{"formula": "SrAu2P4", "sg": "Fddd", "xc": "HSE06 hybrid DFT", "calculated minimum direct energy gap [eV]": 0.91, "calculated band gap in the presence of spin-orbit coupling [eV]": 0.45, "calculated minimum direct band gap with spin-orbit coupling [eV]": 0.96}
{"formula": "Cs2PbHg2Te4 (cesium lead mercury telluride)", "sg": "C2/m", "xc": "HSE06 hybrid DFT", "calculated minimum direct energy gap [eV]": 1.40, "calculated band gap in the presence of spin-orbit coupling [eV]": 0.97, "calculated minimum direct band gap with spin-orbit coupling [eV]": 1.01}